{"compound": "Ca2SiS4", "space_group": "#70", "method": "r2SCAN meta-GGA", "hole effective mass along the a axis [m_0]": 0.80, "effective hole mass parallel to b [m_0]": 1.1, "hole effective mass along c [m_0]": 1.1}
{"compound": "MnTaO4", "space_group": "P2/c", "method": "r2SCAN+U", "hole mass mh at 10 degrees from [10−1] [m_0]": 0.62, "effective hole mass parallel to b [m_0]": 1.2, "hole mass mh at 6 degrees from [101] [m_0]": 8.5}
{"compound": "HgCd(SeCN)4", "space_group": "I-4", "method": "r2SCAN meta-GGA", "effective mass of holes in the a–b plane [m_0]": 9.4, "hole effective mass along c [m_0]": 4.8}
{"compound": "C12H12N6O2", "space_group": "#14", "method": "r2SCAN+rVV10", "mh at 10° to the (100) plane normal [m_0]": 5.2, "effective hole mass parallel to b [m_0]": 9.1, "mh at 10° to [001] [m_0]": 19}
{"compound": "CuCs2Cl7", "space_group": "#139", "method": "r2SCAN+rVV10", "effective mass of holes in the a–b plane [m_0]": 1.7, "hole effective mass along c [m_0]": 7.0}
{"compound": "Ga2SrSb2O7", "space_group": "#155", "method": "r2SCAN meta-GGA", "effective mass of holes in the a–b plane [m_0]": 3.6, "hole effective mass along c [m_0]": 1.3}
{"compound": "NaSc(BH4)4", "space_group": "Cmcm", "method": "r2SCAN meta-GGA", "hole effective mass along the a axis [m_0]": 4.0, "hole effective mass along c [m_0]": 4.0, "effective hole mass parallel to b [m_0]": 4.5}
{"compound": "K5OBrCl2", "space_group": "#71", "method": "r2SCAN+rVV10", "hole effective mass along the a axis [m_0]": 0.60}
{"compound": "YbAcON", "space_group": "Pca21", "method": "r2SCAN meta-GGA", "hole effective mass along c [m_0]": 42}
{"compound": "Rb2BeTe2", "space_group": "Ibam", "method": "r2SCAN+rVV10", "hole effective mass along c [m_0]": 0.82, "effective hole mass parallel to b [m_0]": 2.2, "hole effective mass along the a axis [m_0]": 3.2}
{"compound": "SrH4P2O8", "space_group": "#1", "method": "r2SCAN+rVV10", "hole mass mh at 19 degrees from [011] [m_0]": 9.6, "hole mass mh at 10 degrees from [101] [m_0]": 23, "hole effective mass mh* at 28° from [100] [m_0]": 47}
{"compound": "ZrNaCs2OF5", "space_group": "#107", "method": "r2SCAN meta-GGA", "effective mass of holes in the a–b plane [m_0]": 2.2}